Computed values

LaPt2Ga (space group P63/mmc) by r2SCAN => R(450 nm) 45 %, R(550 nm) 42 %, R(633 nm) 51 %, R(650 nm) 54 %
Sc3Se2S (space group Immm) by r2SCAN => R(450 nm) 12 %, R(550 nm) 48 %, R(633 nm) 63 %, R(650 nm) 64 %
antiperovskite Dy3AlC by r2SCAN => R(450 nm) 56 %, R(550 nm) 47 %, R(633 nm) 46 %, R(650 nm) 45 %
La2NiIn10 (space group I4/mmm) by r2SCAN => R(450 nm) 65 %, R(550 nm) 59 %, R(633 nm) 63 %, R(650 nm) 64 %